C4Ge7Sn (space group P3m1, No. 156)
functional: LDA
remark: doubtful: it includes the strain energy of another functional's geometry
formation energy per atom: 0.67 eV per atom

CMoN2Ti2 (space group Imm2, No. 44)
functional: r²SCAN
remark: doubtful: it includes the strain energy of another functional's geometry
formation energy per atom: -1.22 eV per atom

Au3VSe3S (space group R3m)
functional: SevenNet-l3i5 (machine-learned potential)
formation energy per atom: -0.29 eV per atom

AlBN2 (space group P-6m2, No. 187)
functional: PET-MAD-S 1.6 (machine-learned potential)
remark: doubtful: it includes the strain energy of another functional's geometry
formation energy per atom: -0.55 eV per atom

LaYTe3 (space group P3m1)
functional: GGA-PBEsol
formation energy per atom: -1.34 eV per atom

orthorhombic BaO3Pb, Imma symmetry before relaxation
functional: r²SCAN
remark: doubtful: it includes the strain energy of another functional's geometry
formation energy per atom: -1.96 eV per atom

Mo4S3Te5 (space group Pm, No. 6)
functional: LDA
remark: doubtful: it includes the strain energy of another functional's geometry
formation energy per atom: -0.55 eV per atom

Li2H2PCl (space group Pm)
functional: MACE-MPA-0 (machine-learned potential)
remark: doubtful: it includes the strain energy of another functional's geometry
formation energy per atom: -0.65 eV per atom